[optB88-vdW//rev-vdW-DF2] *CNH → *CN + *H on the Ni/Si-terminated NiSi(111) facet (remark: the same calculation in rev-vdW-DF2 missed its lab check): activation barrier from the adsorbed reactant = 1.16 eV